Simulation summary

- Ti substitution for Mo at the (112)[11̄0] symmetric tilt GB in C11b-type MoSi₂, solute coverage of one atom per 0.82 nm²: PBEsol (remark: not checked against measurements) segregation energy from a substitutional site in bulk MoSi2 (negative if bound) (most stable site) -0.86 eV